a-InGaZnO4, In atom (neighbours O at 2.05, 2.09, 2.13, 2.13 and 2.22 Å; nearest metal Zn at 2.95 Å; 2.86 Å from the defect) at interstitial H (charge 0; as H on metal; nearest metals Zn at 1.7 Å, In at 1.9 Å, Ga at 2.8 Å, Zn at 2.8 Å and In at 2.9 Å)
functional: HSE06 on r2SCAN geometries
remark: a learned potential made the glass; the structure isn't a minimum in HSE06; this form is never the stable one in HSE06
s-orbital spin population in the atom's PAW sphere: -0.001 electrons
np↑ − np↓ within the atomic PAW sphere: -0.002 electrons
d contribution to the atomic spin moment inside the PAW sphere: -0.001 electrons